Ti2PdSiGe (Pmc21, No. 26) by WC (remark: doubtful: it includes the strain energy of another functional's geometry) => formation energy referenced to the P4/mbm phases of Ti2PdSi2 and Ti2PdGe2 1.945 meV atom⁻¹